DFT results

HfZrNi6B (hafnium zirconium nickel boride) [P4mm, tetragonal] by PBE => density of states within about 0.2 eV of the Fermi level 0.461 states/eV per atom
CoCdZn2O4 (cobalt cadmium zinc oxide) [Pm, monoclinic] by PBE (remark: doubtful) => density of states within about 0.2 eV of the Fermi level 0.171 states/eV per atom, spin polarisation near the Fermi level -84.15 %
IrPtAu2 [P-6m2] by LDA (VWN) => density of states within about 0.2 eV of the Fermi level 1.241 states/eV per atom, mean Fermi velocity 3.088 10⁵ m/s
PbSiCSn [R3m, rhombohedral] by LDA => density of states within about 0.2 eV of the Fermi level 0.313 states/eV per atom, mean Fermi velocity 9.132 10⁵ m/s
Ru-Ni-Ag compound Ru5Ni3Ag2 [Cmmm, orthorhombic] by r²SCAN (remark: doubtful: a missing or small moment may come from starting with too little spin, or none) => density of states within about 0.2 eV of the Fermi level 1.224 states/eV per atom
RhIrO4 (rhodium iridium oxide) [Cmmm, orthorhombic] by LAK => density of states within about 0.2 eV of the Fermi level 0.510 states/eV per atom
CdCuS2 (cadmium copper sulfide) [R3m, rhombohedral] by r²SCAN => density of states within about 0.2 eV of the Fermi level 0.583 states/eV per atom, mean Fermi velocity 3.709 10⁵ m/s
Ga-Cu-In compound Ga2CuIn [P4/mmm, tetragonal] by PBEsol => density of states within about 0.2 eV of the Fermi level 0.416 states/eV per atom, mean Fermi velocity 12.05 10⁵ m/s, shear modulus (Hill average) 3.53 GPa, Young's modulus (Hill average) 10.40 GPa, elastic constant C11 90.89 GPa, elastic constant C12 55.07 GPa